r²SCAN on HSE06 geometries gives Si on Zr's site next to Y on Zr's site in monoclinic ZrO2 (P21/c) (charge 0, spin 1/2, about C1 symmetry, nucleus: Zr with 7 O at 2.05 to 2.22 Å, 2.19 Å from the atom with the most spin) (remark: a lower, rearranged state exists) a Voronoi spin population of the atom of -0.015 electrons.